DFT results

With PBE, we obtain for a sheet of TaRhTe2S2 a mixing enthalpy ΔH$_{mix}$ with respect to TaRhTe$_4$ and TaRhS$_4$ in the same 2D structure of -46.42 meV per atom.